Computed values

Crystal	Space group	System	experiment	Method	Remark	ρ(300 K) [μΩ cm]
Cu$_{2}$Ag	#227	-	-	DFT (PBEsol)	-	4.2
V	Im-3m	-	resistivity 19.5 μΩ cm (bcc, 293 K)	DFT (r2SCAN)	doubtful	30.6
VW$_{3}$CN$_{3}$	#187	-	-	DFT (PBEsol)	-	14.4
Zr$_{4}$N$_{2}$AsSb	#187	-	-	DFT (r2SCAN)	-	48.7
ScHf$_{2}$N$_{3}$	#71	-	-	DFT (r2SCAN)	-	12.0
Ba2PtSi	R3m	-	-	DFT (r2SCAN)	-	71.4
TiRu$_{3}$Al$_{2}$	#65	-	-	DFT (r2SCAN)	-	13.0
Zr6CuIn	Pm-3	-	-	DFT (r2SCAN)	-	57.7
Ti$_{3}$HfAl$_{8}$	#156	-	-	DFT (r2SCAN)	doubtful	30.5
PdZn$_{5}$	#189	-	-	DFT (PBEsol)	-	6.5
Zr$_{2}$MoCu	#225	-	-	DFT (PBEsol)	-	18.7
Ta3Nb3Ir2	Pmm2	-	-	DFT (PBEsol)	-	32.4
Ta$_{2}$Ti$_{2}$GeSi	#99	-	-	DFT (r2SCAN)	-	19.2
Li$_{2}$RuIn	#216	-	-	DFT (PBEsol)	-	12.3
Cu$_{2}$Al	#63	-	-	DFT (PBEsol)	-	4.7
NbVW$_{2}$	#123	-	-	DFT (r2SCAN)	-	7.1
BaSrZnGe	Amm2	on the lattice of BaSrSnGe	-	DFT (r2SCAN)	doubtful	358.8
NbNi6Si	P-6m2	-	-	DFT (r2SCAN)	-	18.6
ZrRhPt	#194	on the lattice of TiRhPt	-	DFT (PBEsol)	-	26.5
Pt$_{5}$IrGe$_{2}$Si	#38	-	-	DFT (PBEsol)	-	37.6
ScNb$_{2}$Al$_{4}$	#139	-	-	DFT (r2SCAN)	-	22.5
Ti$_{3}$Ir$_{2}$Ga$_{3}$	#189	-	-	DFT (r2SCAN)	doubtful	88.5
TiIrCo$_{2}$	#123	-	-	DFT (r2SCAN)	-	16.2
La2GaSi2	P4/mbm	on the lattice of Y2GaSi2	-	DFT (PBEsol)	-	50.1